optB88-vdW//rev-vdW-DF2 gives the CH3C overlayer on NiSi(010) (mixed Ni/Si termination, b < a < c) (periodic surface cell of 1.16 square nanometres) (remark: not checked against measurements; the surface itself rearranges; at best metastable in rev-vdW-DF2) a mean reaction energy per adsorbate for forming the adlayer from CH4(g) and H2(g), at 9.5 nm⁻² of 2.23 eV.
LAK on r2SCAN geometries predicts that an O atom (bonded to 1 In and 2 Ga; 3.18 Å from the defect) at an O vacancy holding one H (charge +1; as H on metal; the missing O was bonded to 1 In, 1 Ga and 1 Zn; nearest metals Ga at 2.0 Å, In at 2.1 Å, Zn at 2.7 Å, In at 3.1 Å and Ga at 3.4 Å) in InGaZnO4 quenched into the amorphous state at 270 K ps⁻¹ (remark: such values missed their lab check; a learned potential made the glass) has a ¹⁷O C_Q of 5.18 MHz.
HSE06 predicts that a titanium dopant on an indium site (TiIn) in indium arsenide (InAs) (remark: this method missed its lab check) has a highest stable charge state of 1 e and a lowest stable charge state of 0.00 e.
ωB97M-V//ωB97X-D3(BJ) predicts that the Pd + S⁺ dissociation channel of gas-phase PdS⁺ (remark: not checked against measurements) has an E_diss at 0 K of 4.28 eV.